DFT results

1. orthorhombic ScNiP (space group Pnma, #62), (101)-oriented surface, no spin: r²SCAN γ$_{surf}$ 1.67 J/m^2
2. monoclinic GaAlO$_3$ (space group C2/c, #15), (100)-oriented surface: r²SCAN γ$_{surf}$ 1.50 J/m^2
3. orthorhombic Sr$_3$SnS (space group Pnma, #62), (121)-oriented surface: r2SCAN+rVV10 γ$_{surf}$ 0.65 J/m^2
4. Ta3NbNi2 (space group Fd-3m), (110) surface, no spin: r²SCAN γ$_{surf}$ 2.48 J/m^2
5. monoclinic ordered Hf$_{0.5}$Ti$_{0.5}$O$_2$ (space group C2, #5), (001)-oriented surface: r²SCAN γ$_{surf}$ 1.20 J/m^2
6. tetragonal Mg$_4$Po$_3$Se (space group I-42m, #121), (103)-oriented surface: r²SCAN γ$_{surf}$ 0.43 J/m^2
7. triclinic BaTi$_6$O$_{13}$ (space group P-1, #2), (11-2)-oriented surface: r²SCAN γ$_{surf}$ 0.79 J/m^2
8. V2Si2O8(OH)2·H2O (space group P-1), (001) surface: r2SCAN+U+rVV10 γ$_{surf}$ 0.18 J/m^2